Calculated properties

## amorphous oxide of tin and zinc, metal atomic ratio 1:2
DD-RSH-CAM (Thomas-Fermi range) results
remark: a learned potential made the glass; not checked against measurements; this method's gaps are too wide, to judge by measurements on In-Ga-Zn oxides; larger cells give narrower gaps
calculated band gap including tail states: 4.09 eV

## amorphous oxide of indium and zinc, metal atomic ratio 1:2
DD-PBE0 results
remark: a learned potential made the glass; larger cells give narrower gaps
calculated band gap including tail states: 2.72 eV

## amorphous TeO2
r2SCAN+rVV10 results
remark: a learned potential made the glass
calculated band gap including tail states: 3.09 eV

## amorphous In-Ga-Zn-O (In:Ga:Zn = 3:1:2)
HISS results
remark: a learned potential made the glass; larger cells give narrower gaps
calculated band gap including tail states: 3.10 eV